Q: What does r2SCAN give for Ag2Se2Sn [R-3m, rhombohedral]?
A: The interband contribution to ε2 at 3 eV is 21 and the interband contribution to ε2 at 5 eV is 6.5.